HISS run on interface-adjacent O vacancy for o-Hf0.5Zr0.5O2(100) on a-SiO2, 1.8 Å into the orthorhombic Hf0.5Zr0.5O2 from interface 1, at a site bonded to 2 Hf + 1 Zr (remark: one site in one model; shallow levels aren't counted; the defect moves or rebonds away from this site) finished: lowest-energy charge state with the Fermi level at the valence-band maximum of orthorhombic Hf0.5Zr0.5O2 = 2 e, most stable charge state for E_F at the conduction band minimum of orthorhombic Hf0.5Zr0.5O2 = -2 e